amorphous 74ZnO-26GeO2 (mol%) by r2SCAN+rVV10 (remark: a learned potential made the glass) → harmonic heat capacity (500 K) 0.579 J/(g K), harmonic heat capacity (600 K) 0.597 J/(g K)
amorphous Si82H18 (density 2.229 g/cm³) by r2SCAN+rVV10 (remark: a learned potential made the glass) → harmonic heat capacity (500 K) 0.916 J/(g K), harmonic heat capacity (600 K) 0.949 J/(g K)
amorphous 43.9Al2O3-24.5MgO-20.1GeO2-11.5SiO2 (mol%) by r2SCAN+rVV10 (remark: a learned potential made the glass) → harmonic heat capacity (100 K) 0.230 J/(g K), harmonic heat capacity (150 K) 0.389 J/(g K), harmonic heat capacity (200 K) 0.525 J/(g K), harmonic heat capacity (250 K) 0.636 J/(g K), harmonic heat capacity (300 K) 0.723 J/(g K), harmonic heat capacity (400 K) 0.844 J/(g K)
Ca70Ti30 glass by r²SCAN (remark: a learned potential made the glass; the alloy has partly unmixed) → harmonic heat capacity (100 K) 0.430 J/(g K), harmonic heat capacity (150 K) 0.506 J/(g K), harmonic heat capacity (200 K) 0.539 J/(g K), harmonic heat capacity (250 K) 0.555 J/(g K), harmonic heat capacity (300 K) 0.565 J/(g K), harmonic heat capacity (400 K) 0.575 J/(g K)
amorphous 63TiO2-21.9Nb2O5-15.1Ta2O5 (mol%) by r2SCAN+rVV10 (remark: a learned potential made the glass) → harmonic heat capacity (500 K) 0.559 J/(g K), harmonic heat capacity (600 K) 0.581 J/(g K)
amorphous 97.4SiO2-2.6Al2O3 (mol%) by r2SCAN+rVV10 (remark: a learned potential made the glass; the cells have voids) → harmonic heat capacity (100 K) 0.255 J/(g K), harmonic heat capacity (150 K) 0.407 J/(g K), harmonic heat capacity (200 K) 0.535 J/(g K), harmonic heat capacity (250 K) 0.643 J/(g K), harmonic heat capacity (300 K) 0.735 J/(g K), harmonic heat capacity (400 K) 0.875 J/(g K)
amorphous Si5C84H11 (density 2.723 g/cm³) by r2SCAN+rVV10 (remark: a learned potential made the glass) → harmonic heat capacity (500 K) 1.27 J/(g K), harmonic heat capacity (600 K) 1.44 J/(g K)
amorphous Si0.62B0.28Al0.1O0.525N0.857 by r2SCAN+rVV10 (remark: a learned potential made the glass) → harmonic heat capacity (100 K) 0.195 J/(g K), harmonic heat capacity (150 K) 0.352 J/(g K), harmonic heat capacity (200 K) 0.497 J/(g K), harmonic heat capacity (250 K) 0.626 J/(g K), harmonic heat capacity (300 K) 0.737 J/(g K), harmonic heat capacity (400 K) 0.908 J/(g K)
amorphous 80HfO2-8.1Y2O3-11.9SiO2 (mol%) by r2SCAN+rVV10 (remark: a learned potential made the glass) → harmonic heat capacity (500 K) 0.360 J/(g K), harmonic heat capacity (600 K) 0.373 J/(g K)
amorphous Si21Sb13Te66 by r2SCAN+rVV10 (remark: a learned potential made the glass) → harmonic heat capacity (500 K) 0.230 J/(g K), harmonic heat capacity (600 K) 0.232 J/(g K)
amorphous Si15B17N38H30 (density 2.367 g/cm³) by r2SCAN+rVV10 (remark: a learned potential made the glass) → harmonic heat capacity (100 K) 0.213 J/(g K), harmonic heat capacity (150 K) 0.393 J/(g K), harmonic heat capacity (200 K) 0.572 J/(g K), harmonic heat capacity (250 K) 0.741 J/(g K), harmonic heat capacity (300 K) 0.896 J/(g K), harmonic heat capacity (400 K) 1.15 J/(g K)
Co55Fe35B10 glass by r²SCAN (remark: a learned potential made the glass) → harmonic heat capacity (100 K) 0.233 J/(g K), harmonic heat capacity (150 K) 0.322 J/(g K), harmonic heat capacity (200 K) 0.371 J/(g K), harmonic heat capacity (250 K) 0.400 J/(g K), harmonic heat capacity (300 K) 0.419 J/(g K), harmonic heat capacity (400 K) 0.440 J/(g K)
amorphous Si53B34H13 at 2.191 g/cm³ by r2SCAN+rVV10 (remark: a learned potential made the glass) → harmonic heat capacity (100 K) 0.276 J/(g K), harmonic heat capacity (150 K) 0.458 J/(g K), harmonic heat capacity (200 K) 0.615 J/(g K), harmonic heat capacity (250 K) 0.743 J/(g K), harmonic heat capacity (300 K) 0.844 J/(g K), harmonic heat capacity (400 K) 0.985 J/(g K)
amorphous As11Te59Se30 by r2SCAN+rVV10 (remark: a learned potential made the glass) → harmonic heat capacity (500 K) 0.230 J/(g K), harmonic heat capacity (600 K) 0.231 J/(g K)
amorphous Ge35Se36Te29 by r2SCAN+rVV10 (remark: a learned potential made the glass) → harmonic heat capacity (500 K) 0.270 J/(g K), harmonic heat capacity (600 K) 0.271 J/(g K)
amorphous Si77N23 (density 2.402 g/cm³) by r2SCAN+rVV10 (remark: a learned potential made the glass) → harmonic heat capacity (500 K) 0.874 J/(g K), harmonic heat capacity (600 K) 0.909 J/(g K)
amorphous Ge50Si11Sb9S30 by r2SCAN+rVV10 (remark: a learned potential made the glass) → harmonic heat capacity (500 K) 0.400 J/(g K), harmonic heat capacity (600 K) 0.404 J/(g K)
amorphous Ge10Sb8Te82 by r2SCAN+rVV10 (remark: a learned potential made the glass) → harmonic heat capacity (100 K) 0.172 J/(g K), harmonic heat capacity (150 K) 0.188 J/(g K), harmonic heat capacity (200 K) 0.195 J/(g K), harmonic heat capacity (250 K) 0.199 J/(g K), harmonic heat capacity (300 K) 0.201 J/(g K), harmonic heat capacity (400 K) 0.202 J/(g K)
amorphous 45.6In2O3-40HfO2-14.4Al2O3 (mol%) by r2SCAN+rVV10 (remark: a learned potential made the glass) → harmonic heat capacity (100 K) 0.152 J/(g K), harmonic heat capacity (150 K) 0.224 J/(g K), harmonic heat capacity (200 K) 0.280 J/(g K), harmonic heat capacity (250 K) 0.323 J/(g K), harmonic heat capacity (300 K) 0.354 J/(g K), harmonic heat capacity (400 K) 0.394 J/(g K)
Co75B20Ta5 glass by r²SCAN (remark: a learned potential made the glass) → harmonic heat capacity (100 K) 0.204 J/(g K), harmonic heat capacity (150 K) 0.287 J/(g K), harmonic heat capacity (200 K) 0.337 J/(g K), harmonic heat capacity (250 K) 0.368 J/(g K), harmonic heat capacity (300 K) 0.389 J/(g K), harmonic heat capacity (400 K) 0.412 J/(g K)
amorphous Ge13Te55Se32 by r2SCAN+rVV10 (remark: a learned potential made the glass) → harmonic heat capacity (100 K) 0.185 J/(g K), harmonic heat capacity (150 K) 0.209 J/(g K), harmonic heat capacity (200 K) 0.220 J/(g K), harmonic heat capacity (250 K) 0.226 J/(g K), harmonic heat capacity (300 K) 0.229 J/(g K), harmonic heat capacity (400 K) 0.233 J/(g K)
amorphous Ge50As17Se24Te9 by r2SCAN+rVV10 (remark: a learned potential made the glass) → harmonic heat capacity (500 K) 0.308 J/(g K), harmonic heat capacity (600 K) 0.310 J/(g K)
amorphous As41Se59 by r2SCAN+rVV10 (remark: a learned potential made the glass) → harmonic heat capacity (100 K) 0.226 J/(g K), harmonic heat capacity (150 K) 0.269 J/(g K), harmonic heat capacity (200 K) 0.289 J/(g K), harmonic heat capacity (250 K) 0.300 J/(g K), harmonic heat capacity (300 K) 0.307 J/(g K), harmonic heat capacity (400 K) 0.313 J/(g K)
amorphous Ge39Te61 by r2SCAN+rVV10 (remark: a learned potential made the glass) → harmonic heat capacity (100 K) 0.187 J/(g K), harmonic heat capacity (150 K) 0.210 J/(g K), harmonic heat capacity (200 K) 0.220 J/(g K), harmonic heat capacity (250 K) 0.225 J/(g K), harmonic heat capacity (300 K) 0.228 J/(g K), harmonic heat capacity (400 K) 0.231 J/(g K)